Within r²SCAN+U, Fe₄NiMgO₈ (space group C2/m, No. 12) (T/K = 600) is found to have a κL along a in a single 100 nm grain of 6.4 W/mK, an intragrain lattice thermal conductivity along b for a grain size of 100 nm of 7.1 W/mK and an intragrain lattice thermal conductivity along c for a grain size of 100 nm of 6.4 W/mK.
Within r²SCAN, V₂Mg₂CuO₈ (space group P2₁/c, No. 14) (T/K = 300) is found to have a κL along a in a single 100 nm grain of 4.7 W/mK, an intragrain lattice thermal conductivity along b for a grain size of 100 nm of 4.8 W/mK and an intragrain lattice thermal conductivity along c for a grain size of 100 nm of 4.2 W/mK.
Within r²SCAN, TbTaO4 (space group C2/c) (at 600 K) is found to have a κL along a in a single 100 nm grain of 3.0 W/mK, an intragrain lattice thermal conductivity along b for a grain size of 100 nm of 2.0 W/mK and an intragrain lattice thermal conductivity along c for a grain size of 100 nm of 3.0 W/mK.
Within r²SCAN, Ac3O4I (space group P4/mmm) (at 300 K) is found to have a κL along a in a single 100 nm grain of 4.3 W/mK, an intragrain lattice thermal conductivity along b for a grain size of 100 nm of 4.3 W/mK and an intragrain lattice thermal conductivity along c for a grain size of 100 nm of 0.51 W/mK.